Relaxed structures from a DFT study of these cases:
- an N vacancy with added O near the interface of SiO2 on Si3N4
- an N vacancy near the interface of SiO2 on Si3N4

They can include metastable forms and reference structures, such as a clean host or a free molecule. Learned potentials proposed many of the starting structures, and made any amorphous part.

A periodic cell (H11N80O76Si97, net moment 1 μB), relaxed in r2SCAN:
264
Lattice="11.3 0 0 0 11.3 0 0.0291 0.0511 25.4063" pbc="T T T"
O 6.308 10.14 0.124
Si 6.881 8.621 0.222
N 1.805 6.466 0.328
Si 3.221 9.729 0.294
O 10.517 10.584 0.313
O 8.999 5.903 0.356
N 10.728 7.86 0.411
Si 9.637 2.241 0.672
O 5.002 5.918 0.776
N 4.193 8.36 0.792
O 11.091 2.936 0.921
N 1.683 9.263 0.864
Si 1.162 2.007 1.042
Si 6.132 4.792 1.069
N 3.784 11.142 1.082
N 8.309 3.088 1.276
Si 3.487 3.823 1.312
Si 5.517 10.905 1.274
Si 10.02 6.612 1.392
N 6.275 1.031 1.614
O 2.565 2.532 1.658
N 5.096 3.506 1.715
N 9.271 0.859 1.817
N 6.641 7.959 1.805
Si 1.535 6.126 1.949
Si 10.631 11.119 1.875
N 11.213 5.499 1.981
Si 7.785 1.588 2.069
N 0.688 0.875 2.206
N 2.729 4.959 2.327
Si 5.04 8.401 2.348
N 7.122 5.275 2.413
Si 1.314 9.184 2.564
Si 5.528 2.152 2.721
Si 8.048 3.886 2.788
N 10.992 9.762 2.846
N 5.213 10.038 2.79
Si 7.408 6.918 2.925
N 9.164 7.106 2.881
H 10.278 9.045 2.935
Si 3.767 11.009 2.88
N 1.487 7.534 3.062
N 7.087 2.544 3.406
Si 10.992 4.606 3.435
H 3.645 6.832 3.399
N 2.392 10.172 3.506
N 4.318 1.256 3.632
N 4.412 7.441 3.638
N 0.892 3.42 3.727
N 9.506 3.829 3.719
Si 0.722 1.691 3.818
Si 2.397 4.236 3.841
H 9.733 1.845 4.066
N 10.479 1.279 4.438
Si 9.677 6.717 4.518
N 11.177 5.988 4.625
N 6.829 7.348 4.552
N 2.428 5.658 4.73
Si 1.357 6.911 4.714
N 1.967 1.135 4.898
N 3.442 3.513 4.988
Si 3.535 1.851 5.108
N 8.472 5.538 5.097
Si 5.239 7.163 5.112
Si 1.9 10.709 5.091
H 7.414 2.458 5.216
Si 9.052 4.001 5.444
N 0.337 10.403 5.672
Si 10.303 0.315 5.777
N 9.268 7.779 5.825
Si 7.797 6.82 5.888
N 8.068 2.71 5.967
Si 3.31 4.971 5.963
N 4.87 5.643 6.022
N 1.86 7.692 6.206
N 3.077 10.144 6.235
H 10.901 4.952 6.341
N 8.936 10.693 6.26
H 5.551 10.662 6.444
N 5.053 8.261 6.473
N 10.213 4.265 6.631
N 4.179 1.529 6.694
Si 3.356 8.519 6.773
Si 9.304 9.087 6.873
Si 4.277 11.128 6.985
N 10.766 0.863 7.307
N 2.293 5.167 7.38
Si 5.786 5.266 7.447
N 7.006 6.541 7.355
Si 0.372 10.637 7.38
Si 7.477 2.489 7.563
N 6.069 3.541 7.676
Si 1.846 6.797 7.749
Si 6.317 8.127 7.725
N 7.685 9.173 7.7
Si 7.994 10.913 7.731
N 6.802 0.872 7.923
N 10.764 9.286 7.949
Si 4.691 2.53 8.11
N 1.644 0.193 8.169
Si 10.277 3.793 8.235
N 0.613 3.157 8.292
N 3.19 7.703 8.318
Si 0.555 1.492 8.422
N 8.944 2.723 8.514
Si 1.983 4.068 8.649
N 4.216 10.827 8.708
N 3.286 3.083 8.904
N 4.902 5.557 8.877
N 0.597 6.959 8.948
N 8.913 11.18 9.166
Si 5.667 0.332 9.263
N 5.663 8.145 9.342
Si 0.231 8.608 9.313
Si 4.326 7.058 9.461
Si 2.603 10.955 9.465
Si 9.426 1.474 9.597
N 10.234 4.87 9.571
H 5.268 4.983 9.629
N 5.108 1.83 9.735
N 1.685 9.545 9.909
N 11.107 1.278 9.99
H 9.41 4.785 10.148
N 1.739 4.864 10.172
Si 0.253 5.746 10.207
N 6.513 10.622 10.296
Si 3.582 2.295 10.444
Si 6.749 8.912 10.404
N 2.426 0.986 10.703
Si 8.085 11.177 10.658
N 10.872 8.678 10.899
N 8.457 1.562 10.993
N 3.89 6.595 11.08
H 8.761 7.023 11.07
Si 0.647 0.857 11.403
Si 2.957 5.07 11.361
Si 1.138 9.203 11.501
N 3.691 3.508 11.715
N 11.127 6.22 11.848
Si 9.947 7.526 11.781
O 6.759 8.685 12.041
O 4.147 9.266 12.297
N 0.947 10.675 12.318
N 8.584 10.715 12.252
Si 3.701 7.686 12.425
N 1.954 7.969 12.406
Si 9.036 1.123 12.52
N 10.734 1.552 12.628
O 2.231 5.416 12.789
O 5.567 4.802 12.957
Si 1.105 6.579 12.952
Si 7.244 9.95 12.996
N 5.943 11.105 13.082
Si 4.512 3.578 13.28
N 9.596 8.174 13.328
H 10.088 9.055 13.451
Si 4.473 10.336 13.503
O 8.006 1.605 13.702
O 5.417 2.314 13.66
O 3.168 11.282 13.715
N 4.632 7.11 13.822
Si 5.981 6.01 13.95
O 7.443 6.767 13.923
Si 1.626 10.763 13.88
Si 6.461 1.162 14.006
O 1.201 2.99 14.147
Si 0.05 1.863 14.167
O 0.814 6.838 14.542
Si 8.384 7.984 14.524
O 3.562 3.771 14.628
N 7.487 9.456 14.643
O 0.739 0.496 14.719
O 1.537 9.386 14.683
N 4.775 9.606 15.047
O 10.229 2.271 15.237
Si 4.479 7.954 15.329
Si 2.213 3.265 15.4
O 6.156 5.199 15.354
O 6.366 0.551 15.524
Si 1.498 7.989 15.481
Si 6.27 10.21 15.698
O 3.012 7.603 15.896
O 9.082 7.818 15.974
O 2.408 1.85 16.223
O 1.444 4.316 16.426
O 5.61 7.436 16.396
Si 6.311 5.999 16.747
Si 10.203 2.028 16.832
O 10.476 5.816 16.814
O 0.763 8.244 16.89
O 8.721 1.532 17.171
Si 9.284 6.823 17.232
O 0.064 1.02 17.304
O 7.812 6.125 17.347
O 6.223 9.973 17.31
Si 1.669 0.906 17.371
Si 0.16 4.673 17.399
O 1.935 10.583 17.469
O 10.491 3.403 17.601
O 5.459 5.153 17.785
Si 1.19 9.263 18.095
O 4.692 2.789 18.351
Si 7.964 1.799 18.566
O 7.283 3.271 18.592
O 2.263 1.584 18.722
Si 5.799 3.911 18.743
O 9.661 7.527 18.658
O 11.075 9.732 18.737
Si 5.837 10.783 18.666
O 4.367 0.154 18.757
O 6.809 0.738 18.781
O 0.593 5.123 18.878
Si 3.83 1.647 19.116
O 2.077 8.407 19.183
Si 9.969 8.863 19.544
O 9.059 1.503 19.711
O 8.551 9.595 19.777
O 6.021 9.856 19.988
O 5.724 4.596 20.199
O 3.832 6.561 20.19
Si 0.737 4.978 20.482
Si 2.502 7.473 20.463
O 3.934 2.125 20.656
O 1.838 3.812 20.699
O 1.313 6.444 20.923
Si 7.377 9.852 20.882
O 10.607 8.75 21.045
Si 4.826 5.613 21.078
Si 8.978 0.997 21.246
O 10.655 4.548 21.275
Si 3.13 3.248 21.494
O 7.681 11.331 21.522
O 10.257 0.074 21.6
O 2.891 8.457 21.703
O 8.957 2.416 22.032
O 3.967 4.558 21.97
O 5.79 6.542 21.961
O 7.296 8.707 22.023
Si 10.85 9.965 22.124
Si 10.049 3.551 22.448
O 1.13 10.266 22.352
O 2.66 2.449 22.793
Si 6.818 7.392 22.865
Si 2.198 9.206 22.947
O 11.287 2.666 22.973
O 8.094 6.466 23.259
O 10.14 9.465 23.483
Si 1.406 2.921 23.663
O 9.353 4.323 23.697
O 1.447 4.604 23.736
O 1.284 8.143 23.774
O 3.68 6.537 23.985
O 3.228 9.829 24.048
Si 8.337 5.352 24.426
N 6.118 7.776 24.379
Si 2.542 5.493 24.559
H 9.541 1.803 24.709
O 1.506 1.86 24.888
O 6.923 4.752 25.003
Si 4.707 7.159 25.115
Si 9.971 9.266 25.072
O 3.361 4.229 25.169
O 8.451 8.884 25.331
Si 1.084 7.985 25.366

A periodic cell (H11N80O76Si97, charge -1), relaxed in r2SCAN:
264
Lattice="11.3 0 0 0 11.3 0 0.0291 0.0511 25.4063" pbc="T T T"
O 6.321 10.158 0.109
Si 6.884 8.635 0.22
N 1.808 6.49 0.316
Si 3.233 9.749 0.278
O 10.503 10.612 0.321
O 9.015 5.923 0.354
N 10.735 7.886 0.415
Si 9.652 2.277 0.686
O 5.006 5.939 0.776
N 4.201 8.383 0.789
N 1.688 9.294 0.841
O 11.106 2.977 0.913
Si 1.17 2.039 1.048
N 3.802 11.169 1.049
Si 6.142 4.82 1.077
N 8.325 3.126 1.281
Si 3.497 3.852 1.305
Si 5.534 10.936 1.254
Si 10.026 6.638 1.4
N 6.293 1.064 1.593
O 2.577 2.56 1.651
N 5.106 3.534 1.706
N 9.285 0.899 1.834
N 6.647 7.983 1.806
Si 1.545 6.161 1.942
Si 10.638 11.153 1.884
N 11.225 5.533 1.979
Si 7.795 1.624 2.069
N 0.688 0.913 2.208
N 2.738 4.993 2.307
N 7.129 5.304 2.42
Si 5.049 8.435 2.352
Si 1.327 9.219 2.548
Si 5.54 2.18 2.707
Si 8.062 3.919 2.799
N 11.005 9.793 2.843
N 5.226 10.078 2.768
Si 7.414 6.949 2.94
N 9.169 7.131 2.884
H 10.293 9.077 2.945
Si 3.779 11.048 2.855
N 1.501 7.572 3.046
N 7.094 2.572 3.4
Si 11.004 4.649 3.439
H 3.642 6.903 3.435
N 2.404 10.218 3.468
N 4.328 1.292 3.602
N 0.906 3.463 3.715
N 9.52 3.875 3.723
N 4.43 7.492 3.653
Si 0.733 1.735 3.826
Si 2.408 4.284 3.827
H 9.731 1.822 4.119
N 10.517 1.31 4.482
Si 9.687 6.752 4.53
N 11.191 6.029 4.617
N 6.844 7.379 4.562
N 2.444 5.709 4.709
Si 1.369 6.958 4.709
N 1.992 1.175 4.872
N 3.464 3.568 4.953
Si 3.551 1.908 5.079
N 8.494 5.579 5.128
Si 5.255 7.222 5.139
Si 1.933 10.744 5.071
H 7.429 2.521 5.222
Si 9.09 4.046 5.457
N 0.4 10.414 5.688
Si 10.393 0.332 5.827
N 9.284 7.824 5.815
Si 7.812 6.869 5.915
N 8.097 2.767 5.96
Si 3.319 5.019 5.952
N 4.875 5.696 6.036
N 1.871 7.736 6.192
N 3.126 10.177 6.172
H 5.602 10.786 6.193
N 8.994 10.74 6.253
H 10.962 4.952 6.372
N 5.076 8.317 6.492
N 4.215 1.6 6.638
N 10.269 4.262 6.637
Si 3.375 8.566 6.778
Si 9.338 9.129 6.867
Si 4.355 11.18 6.856
N 10.893 0.852 7.349
N 2.281 5.196 7.352
N 7.012 6.591 7.38
Si 0.483 10.622 7.422
Si 5.793 5.318 7.468
Si 7.516 2.54 7.553
N 6.097 3.595 7.67
Si 1.829 6.829 7.731
N 7.709 9.21 7.665
Si 8.025 10.938 7.699
N 6.858 0.926 7.849
Si 6.338 8.187 7.786
N 10.785 9.291 7.923
Si 4.691 2.594 8.077
Si 10.334 3.753 8.24
N 1.751 0.106 8.295
N 0.666 3.128 8.321
N 3.169 7.729 8.309
Si 0.685 1.444 8.497
N 8.988 2.699 8.508
N 4.343 10.863 8.535
Si 1.998 4.104 8.642
N 3.294 3.12 8.881
N 4.892 5.593 8.896
N 0.557 6.953 8.906
Si 5.715 0.439 9.127
N 8.938 11.155 9.14
N 5.625 8.19 9.344
Si 0.2 8.602 9.303
Si 4.301 7.094 9.476
Si 9.462 1.438 9.594
N 10.263 4.843 9.57
H 5.274 5.03 9.649
Si 2.834 10.745 9.609
N 5.113 1.88 9.681
N 1.622 9.478 9.897
N 11.131 1.271 10.013
H 9.473 4.689 10.18
N 1.782 4.933 10.152
Si 0.264 5.757 10.188
N 6.506 10.707 10.168
Si 3.573 2.306 10.421
Si 5.571 9.372 10.563
Si 8.064 11.122 10.602
N 2.448 0.997 10.738
O 4.01 9.845 10.799
N 10.81 8.655 10.882
N 8.458 1.496 10.971
N 3.901 6.697 11.136
H 8.706 7.013 11.083
Si 0.68 0.831 11.404
Si 2.987 5.142 11.365
Si 1.09 9.172 11.483
N 3.693 3.548 11.681
N 11.129 6.223 11.832
Si 9.915 7.499 11.769
O 6.396 8.773 11.893
N 8.461 10.611 12.197
N 0.888 10.64 12.307
N 1.943 8.01 12.45
Si 8.968 1.027 12.508
Si 3.738 7.846 12.549
N 10.66 1.478 12.643
O 2.218 5.417 12.784
Si 1.106 6.585 12.944
Si 7.091 9.88 12.928
O 5.577 4.736 13.003
N 5.763 10.971 13.087
Si 4.47 3.548 13.256
N 9.575 8.141 13.324
H 10.052 9.03 13.441
Si 4.333 10.045 13.537
O 5.309 2.231 13.617
O 7.878 1.472 13.654
O 3.082 11.078 13.74
O 7.42 6.745 13.832
N 4.615 7.026 13.918
Si 1.52 10.674 13.888
Si 6.317 1.048 13.962
Si 5.976 5.965 13.968
O 1.138 2.949 14.138
Si 11.287 1.813 14.159
O 0.769 6.772 14.541
Si 8.34 7.948 14.486
O 3.515 3.743 14.612
N 7.401 9.389 14.581
O 0.698 0.464 14.727
O 1.313 9.331 14.733
O 10.172 2.226 15.241
N 4.713 9.521 15.172
Si 2.164 3.232 15.373
O 6.25 5.194 15.382
Si 4.435 7.867 15.418
O 6.281 0.485 15.502
Si 1.411 7.926 15.499
Si 6.22 10.147 15.693
O 2.93 7.564 15.918
O 8.989 7.762 15.965
O 2.38 1.825 16.21
O 1.39 4.276 16.412
O 5.532 7.36 16.522
Si 10.173 1.986 16.832
O 10.424 5.789 16.823
Si 6.302 5.953 16.798
O 0.707 8.167 16.935
O 8.703 1.46 17.19
Si 9.24 6.806 17.245
Si 1.653 0.865 17.344
O 0.048 0.998 17.311
O 6.285 9.941 17.319
Si 0.112 4.638 17.387
O 1.911 10.537 17.436
O 7.779 6.109 17.451
O 10.439 3.371 17.596
O 5.433 5.052 17.774
Si 1.178 9.224 18.087
O 4.702 2.711 18.375
Si 7.959 1.751 18.583
O 7.289 3.226 18.609
O 2.261 1.516 18.707
O 9.65 7.532 18.656
Si 5.849 10.735 18.664
O 4.366 0.084 18.759
O 6.796 0.707 18.828
Si 5.797 3.844 18.756
O 11.085 9.723 18.758
O 0.563 5.084 18.866
Si 3.821 1.574 19.119
O 2.087 8.389 19.177
Si 9.968 8.856 19.549
O 9.061 1.476 19.726
O 8.559 9.602 19.787
O 6.027 9.818 19.998
O 5.732 4.561 20.2
O 3.845 6.539 20.184
Si 2.511 7.45 20.45
Si 0.729 4.954 20.465
O 3.903 2.069 20.659
O 1.829 3.784 20.684
O 1.32 6.417 20.899
Si 7.381 9.838 20.889
Si 4.835 5.586 21.073
O 10.599 8.736 21.055
Si 8.98 0.982 21.262
O 10.651 4.536 21.274
Si 3.119 3.219 21.481
O 7.684 11.313 21.544
O 10.264 0.069 21.611
O 2.897 8.43 21.695
O 8.957 2.404 22.044
O 3.963 4.529 21.951
O 5.796 6.514 21.965
O 7.304 8.688 22.024
Si 10.86 9.957 22.124
O 1.145 10.257 22.326
Si 10.047 3.546 22.453
O 2.654 2.446 22.796
Si 6.818 7.379 22.867
Si 2.209 9.197 22.931
O 11.289 2.671 22.98
O 8.101 6.464 23.26
O 10.161 9.479 23.493
Si 1.408 2.933 23.669
O 9.354 4.324 23.7
O 1.451 4.616 23.731
O 1.284 8.148 23.761
O 3.686 6.551 23.979
O 3.241 9.825 24.027
Si 8.347 5.361 24.435
N 6.121 7.784 24.376
Si 2.544 5.511 24.555
H 9.552 1.827 24.726
O 1.508 1.875 24.894
O 6.93 4.773 25.01
Si 4.708 7.177 25.116
Si 9.975 9.289 25.081
O 3.367 4.248 25.159
O 8.455 8.891 25.318
Si 1.087 8.008 25.357

A periodic cell (H11N80O76Si97, charge +1), relaxed in HSE06:
264
Lattice="11.3 0 0 0 11.3 0 0.0291 0.0511 25.4063" pbc="T T T"
O 6.301 10.147 0.141
Si 6.867 8.628 0.241
N 1.791 6.474 0.347
Si 3.216 9.731 0.307
O 10.496 10.59 0.329
O 9.007 5.898 0.365
N 10.719 7.872 0.437
Si 9.632 2.256 0.698
O 4.996 5.922 0.793
N 4.192 8.369 0.811
N 1.677 9.269 0.878
O 11.081 2.953 0.956
Si 1.152 2.031 1.066
Si 6.128 4.799 1.082
N 3.777 11.147 1.092
N 8.297 3.097 1.298
Si 3.481 3.837 1.329
Si 5.508 10.912 1.286
Si 10.01 6.618 1.406
N 6.268 1.037 1.629
O 2.553 2.552 1.69
N 5.09 3.516 1.73
N 9.265 0.877 1.835
N 6.625 7.967 1.828
Si 10.62 11.132 1.884
N 11.204 5.514 2.008
Si 1.524 6.138 1.966
Si 7.775 1.599 2.081
N 0.678 0.887 2.22
N 2.717 4.972 2.34
N 7.11 5.285 2.432
Si 5.031 8.419 2.368
Si 1.301 9.197 2.571
Si 5.519 2.159 2.725
Si 8.032 3.896 2.804
N 5.202 10.056 2.804
Si 7.394 6.925 2.945
N 9.148 7.11 2.897
H 10.272 9.057 2.933
N 10.982 9.777 2.858
Si 3.755 11.02 2.882
N 1.472 7.547 3.078
N 7.075 2.549 3.42
Si 10.978 4.619 3.454
H 3.623 6.881 3.456
N 2.38 10.185 3.514
N 4.305 1.265 3.636
N 0.873 3.427 3.744
N 9.489 3.85 3.741
N 4.397 7.486 3.682
Si 0.705 1.697 3.824
Si 2.376 4.239 3.842
H 9.725 1.875 4.085
N 10.461 1.29 4.448
Si 9.65 6.715 4.527
N 11.155 5.997 4.648
N 6.82 7.379 4.577
N 2.407 5.663 4.732
Si 1.337 6.916 4.713
N 1.952 1.143 4.906
N 3.428 3.522 4.991
Si 3.519 1.859 5.096
N 8.432 5.552 5.113
Si 5.237 7.199 5.142
Si 1.883 10.719 5.09
H 7.421 2.456 5.194
Si 9.028 4.019 5.453
N 0.316 10.415 5.672
Si 10.273 0.312 5.769
N 9.256 7.776 5.844
Si 3.306 4.982 5.949
Si 7.779 6.845 5.912
N 8.061 2.707 5.96
N 4.863 5.664 6.015
N 1.854 7.692 6.208
N 3.057 10.141 6.242
N 8.912 10.679 6.269
H 10.838 5.007 6.362
H 5.545 10.662 6.429
N 5.052 8.271 6.545
N 4.169 1.53 6.684
N 10.164 4.31 6.659
Si 3.343 8.521 6.782
Si 9.286 9.082 6.882
Si 4.269 11.128 6.963
N 10.71 0.85 7.317
N 2.289 5.163 7.371
Si 5.79 5.268 7.418
N 6.994 6.557 7.392
Si 0.341 10.643 7.371
Si 7.464 2.492 7.544
N 6.057 3.541 7.648
Si 1.832 6.783 7.725
N 7.681 9.164 7.739
Si 7.973 10.896 7.732
Si 6.317 8.137 7.813
N 6.789 0.868 7.917
N 10.749 9.286 7.948
N 1.618 0.216 8.132
Si 4.671 2.544 8.077
Si 10.245 3.805 8.245
N 0.579 3.163 8.278
N 3.164 7.687 8.319
Si 0.518 1.5 8.397
N 8.918 2.724 8.511
Si 1.957 4.061 8.623
N 4.206 10.841 8.698
N 4.91 5.537 8.845
N 3.263 3.082 8.881
N 0.59 6.945 8.93
Si 5.652 0.374 9.219
N 8.859 11.162 9.183
Si 0.241 8.596 9.278
Si 4.293 7.004 9.412
Si 2.581 10.981 9.413
N 5.605 8.148 9.453
Si 9.403 1.459 9.568
N 10.221 4.867 9.597
H 5.299 4.989 9.602
N 5.091 1.856 9.708
N 1.701 9.546 9.852
N 11.08 1.265 9.96
N 1.72 4.838 10.161
H 9.396 4.798 10.173
Si 0.255 5.744 10.193
N 6.45 10.653 10.308
Si 3.56 2.292 10.408
N 2.403 0.988 10.667
Si 8.049 11.193 10.672
Si 5.944 9.118 10.785
N 10.911 8.671 10.876
N 8.443 1.576 10.977
N 3.892 6.495 11.021
H 8.81 7.024 11.043
Si 2.94 5.014 11.334
Si 0.641 0.862 11.357
Si 1.167 9.219 11.437
N 3.666 3.473 11.708
N 11.196 6.263 11.837
Si 9.985 7.533 11.763
O 7.014 8.72 11.938
O 4.53 9.11 11.944
N 8.699 10.75 12.221
Si 3.755 7.552 12.343
N 0.918 10.669 12.255
N 2.08 8.047 12.391
Si 9.089 1.17 12.484
N 10.79 1.594 12.588
O 2.29 5.47 12.772
O 5.6 4.73 12.941
Si 1.17 6.635 12.926
Si 7.458 9.921 13.005
N 6.087 11.034 13.015
Si 4.519 3.524 13.254
N 9.603 8.177 13.304
Si 4.645 10.241 13.376
O 3.261 11.028 13.409
H 10.177 8.988 13.509
O 5.393 2.214 13.57
O 8.031 1.626 13.655
N 4.691 7.068 13.74
Si 1.687 10.726 13.763
Si 6.507 1.136 13.941
Si 6.038 5.945 13.915
O 7.473 6.745 13.882
Si 0.127 1.892 14.125
O 1.159 3.121 14.219
O 0.838 6.906 14.493
Si 8.43 7.929 14.524
O 1 0.602 14.575
O 3.592 3.724 14.606
N 7.575 9.428 14.649
O 1.505 9.433 14.674
N 4.864 9.531 14.909
O 10.246 2.094 15.181
O 6.211 5.159 15.322
Si 4.526 7.9 15.256
O 6.393 0.513 15.446
Si 2.238 3.301 15.435
Si 1.526 8.03 15.461
Si 6.314 10.182 15.652
O 3.049 7.619 15.797
O 9.133 7.756 15.956
O 2.416 1.885 16.253
O 5.643 7.387 16.324
O 1.555 4.393 16.465
Si 6.348 5.957 16.722
Si 10.247 1.97 16.788
O 10.522 5.803 16.832
O 0.835 8.245 16.886
O 8.757 1.547 17.165
Si 9.319 6.792 17.245
O 6.16 9.958 17.248
O 0.095 0.951 17.263
O 7.839 6.103 17.326
Si 1.699 0.896 17.386
Si 0.224 4.668 17.401
O 10.598 3.363 17.475
O 1.978 10.574 17.485
O 5.483 5.116 17.743
Si 1.229 9.256 18.113
O 4.693 2.788 18.386
Si 7.984 1.786 18.556
O 7.285 3.246 18.594
Si 5.843 10.77 18.634
O 6.848 0.695 18.695
O 2.275 1.569 18.739
Si 5.811 3.903 18.748
O 9.67 7.517 18.657
O 11.1 9.697 18.735
O 4.39 0.161 18.763
O 0.584 5.069 18.903
Si 3.838 1.641 19.146
O 2.108 8.399 19.191
Si 9.985 8.848 19.554
O 9.059 1.492 19.711
O 8.565 9.571 19.777
O 6.044 9.834 19.939
O 5.749 4.629 20.178
O 3.842 6.563 20.214
Si 0.743 4.962 20.506
Si 2.511 7.467 20.482
O 3.932 2.105 20.684
O 1.851 3.808 20.727
O 1.316 6.437 20.91
Si 7.38 9.838 20.867
Si 4.844 5.613 21.088
O 10.612 8.746 21.055
Si 8.975 0.987 21.248
O 10.66 4.541 21.292
Si 3.141 3.24 21.52
O 7.671 11.324 21.493
O 10.242 0.058 21.61
O 2.875 8.454 21.722
O 8.967 2.405 22.031
O 4.003 4.538 21.965
O 5.798 6.536 21.979
O 7.276 8.707 22.016
Si 10.842 9.957 22.143
O 1.119 10.263 22.369
Si 10.044 3.548 22.461
O 2.662 2.459 22.823
Si 6.814 7.399 22.88
O 11.286 2.681 23
Si 2.187 9.206 22.967
O 8.09 6.481 23.282
O 10.131 9.462 23.501
Si 1.406 2.94 23.684
O 9.327 4.324 23.691
O 1.452 4.619 23.748
O 1.273 8.149 23.795
O 3.673 6.544 24.012
O 3.217 9.828 24.064
Si 8.331 5.359 24.437
N 6.111 7.785 24.394
Si 2.537 5.504 24.583
H 9.543 1.824 24.733
O 1.499 1.893 24.916
O 6.922 4.763 25.023
Si 4.705 7.164 25.136
Si 9.956 9.271 25.091
O 3.348 4.238 25.19
Si 1.073 7.993 25.384
O 8.44 8.886 25.358
